We ran LAK ΔSCF on r²SCAN geometries on an O atom (of a hydroxyl; neighbours Ga at 1.84 Å (which has 5 O), Zn at 2.00 Å (5 O); H at 0.995 Å; 1.0 Å from the defect) at interstitial H (charge -1; as a hydroxyl; nearest metals Zn at 2.3 Å, Ga at 2.5 Å, Zn at 2.8 Å, Ga at 2.9 Å and Ga at 3.2 Å) in a-InGaZnO4 (remark: a learned potential made the glass; it may ionize in a larger cell; metals trap two of the electrons, and in HSE06 such forms are almost never as stable as charge +1; includes a lasting rearrangement of the glass; without the cell's charged background, about 0.2 eV higher per unit of positive charge) and found that its O 1s core-level binding energy shift relative to the O average in the defect-free film is 1.33 eV.

We ran optB88-vdW//rev-vdW-DF2 on Ir(MeCp)(cod) adsorbed on Ir(111) precovered with 1.2 (MeCp) per nm² (1.61 nm² cell, cod: 1,5-cyclooctadiene) (remark: the same calculation in rev-vdW-DF2 missed its lab check on clean surfaces) and found that its adsorption energy ΔE_ads (exothermic negative) is -1.40 eV.

We ran r²SCAN+rVV10 on a free-standing (001) film of 6 cation layers cut from tetragonal (P42/nmc) Hf0.5Zr0.5O2 (indexed on a 3.6 × 3.6 × 5.2 Å cell, Hf and Zr in alternate planes, with 1 × (O replaced by 2 F) on each face per 26 Å² cell) (remark: not checked against measurements; the film left that phase as it relaxed, and what it became depends on the search) and found that its avg. cation Bader charge, cation layer no. 1 from surface, avg. of both faces is 2.67 e, its avg. cation Bader charge, cation layer no. 2 from surface, avg. of both faces is 2.66 e and its avg. cation Bader charge, cation layer no. 3 from surface, avg. of both faces is 2.66 e.

When a Ti-for-B substitution in zinc-blende BP (F-43m, cubic) (1×10²⁰ cm⁻³ defects in the +1 charge state, Ti displaced from the lattice site on relaxation, without phonon–carrier scattering) is calculated with PBEsol (partly with r²SCAN force constants) + T-matrix and Boltzmann transport (remark: the same calculation in r2SCAN missed its lab check on dopants that give free carriers; from a small supercell, whose images affect the defect strongly), the lattice thermal conductivity κL at 200 K is 242 W/m·K, the lattice thermal conductivity κL at 400 K is 113 W/m·K and the lattice thermal conductivity κL at 600 K is 81.3 W/m·K.